| Compound | Space group | Case | Method | Result |
|---|---|---|---|---|
| Y2CSe | R-3m, No. 166 | - | DFT-LDA | mean density of states in a window of roughly ±0.4 eV centred on EF 0.132 states/eV per atom |
| Pd6Ag5Sn | P2/m, No. 10 | - | GGA-PBEsol | mean density of states in a window of roughly ±0.4 eV centred on EF 0.321 states/eV per atom |
| spinel Mg2VO4 | - | Mn-on-vanadium substitution, substituted fraction x = 1/4 | AM05 | mean density of states in a window of roughly ±0.4 eV centred on EF 0.368 states/eV per atom; spin polarization P close to the Fermi level 84.12 %; total spin moment ms of the cell 5.998 Bohr magnetons; maximum spin magnetic moment on a single atom 3.845 Bohr magnetons |
| NbRh2Pd | P4/mmm, No. 123 | Zn-on-Pd substitution, substituted fraction x = 1/8 | r²SCAN | mean density of states in a window of roughly ±0.4 eV centred on EF 0.571 states/eV per atom |
| Ti4TaNb3C8 | C2/m, No. 12 | neutral Nb vacancy (site 1 of 2), 48-atom simulation cell | HSE | mean density of states in a window of roughly ±0.4 eV centred on EF 0.180 states/eV per atom |
| MoRu5 | P-6m2, No. 187 | W-on-Mo substitution, x_W = 25% | GGA-PBEsol | mean density of states in a window of roughly ±0.4 eV centred on EF 0.891 states/eV per atom |
| AgAl | C2/m | - | GGA-PBEsol | mean density of states in a window of roughly ±0.4 eV centred on EF 0.261 states/eV per atom |
| Mg3IrAu2 | P4/mmm, No. 123 | - | optB88-vdW | mean density of states in a window of roughly ±0.4 eV centred on EF 0.306 states/eV per atom |